{"compound": "Pt (111), bare", "system": "reaction MoCl5 → MoCl4* + Cl*, A = 1.07 nm² per cell", "method": "r2SCAN+rVV10", "remark": "this method missed its lab check on barriers; includes a change of the surface's moments; its electronic state is in doubt", "activation barrier (from the adsorbed state) [eV]": 0.18}
{"compound": "BCl3 adsorbed on bare monoclinic HfO2(-111)", "system": "coverage 0.76 per nm², intact", "method": "r2SCAN+rVV10", "remark": "not checked against measurements", "adsorption energy (negative if bound) [eV]": -2.95}